Calculated properties

With MACE-MPA-0 (machine-learned potential), we obtain for Au8Ag3Al2 (space group Cmmm) a min. optical phonon freq. at Γ (imag. as negative) of 26.16 cm⁻¹.

With DFT (PBEsol), we obtain for Mg2HfO4 (space group C2/m) a computed E_gap of 3.7 eV.

Calculations on a (100) slab of RhAl₈ (space group I4/mmm) (film thickness 16.8 Å) with hybrid DFT (HSE06) yield a computed E_gap of 0.0 eV.

Calculations on BaGa₂Ge₂ (space group I4/mmm) with hybrid DFT (HSE06) yield an electronic DOS in a window of about ±0.2 eV centered on the Fermi energy of 0.292 states/eV per atom.

Calculations on a (110) slab of MgRh₂Al (space group P4/mmm) (film thickness 8.5 Å) with SCAN+rVV10 yield a computed E_gap of 0.0 eV.

With hybrid DFT (HSE06), we obtain for N substituting for O (N_O) in CaBiO₂I (space group Cmcm) (site fraction 1/12) (remark: doubtful: it includes the strain energy of another functional's geometry) a substitutional energy of 5.2 eV.

With DFT (PBEsol), we obtain for NaGeSb (space group P6₃mc) a min. optical phonon freq. at Γ (imag. as negative) of 32.38 cm⁻¹.

With r2SCAN+SOC, we obtain for Se substituting for Te in ZrInTe (space group P4/nmm) (1 in 8) a substitutional energy of -0.5 eV.